Formula  Space group  Case  Functional  Remark  Result
SSiY2  I41/amd  -  TM  -  mean density of states in a window of roughly ±0.4 eV centred on E_F 0.244 states/eV per atom
Ta2W3  R-3m  -  vdW-DF3-opt1  -  mean density of states in a window of roughly ±0.4 eV centred on E_F 0.473 states/eV per atom
Ir2La5Sb  Fmmm  In incorporated on the Sb sublattice, site fraction 1/4  r2SCAN  -  mean density of states in a window of roughly ±0.4 eV centred on E_F 0.893 states/eV per atom
Mg4Rh3Cu  I4/mmm  (100) surface, 6.6 Å film  r2SCAN  -  mean density of states in a window of roughly ±0.2 eV centred on E_F 0.516 states/eV per atom
Cr4ScW  F-43m  neutral Cr antisite on the Sc site, pure-element reservoirs, 24-atom supercell  r2SCAN+rVV10  -  defect formation energy 0.97 eV
AgHS  Aem2  2D form, 2L  rev-vdW-DF2  -  electron effective mass m* 0.48 m0
Si3Sn  Pm  -  GAM  -  mean density of states in a window of roughly ±0.4 eV centred on E_F 0.112 states/eV per atom
Al2Mo3W3 (10-10)  R32  slab thickness = 6.0 Å  HISS  doubtful: it includes the strain energy of another functional's geometry  surface energy 3.45 J/m2